DFT results

formula	space group	case	method	result
chalcopyrite CdGeAs2(110) surface	-	4.2-Å-thick slab	PW91	ionization energy 5.25 eV
AlB3N4	-	ultrathin sheet	PET-OMAD-S (machine-learned potential)	average in-plane Young's modulus of the sheet 181.2 N/m
Ni2SrGe2(100) surface	I4/mmm	4.1-Å-thick slab	PBE	workfunction 3.61 eV
PbCa2O4	Pbam	-	HSE06@PBE	calculated lowest direct bandgap 2.806 eV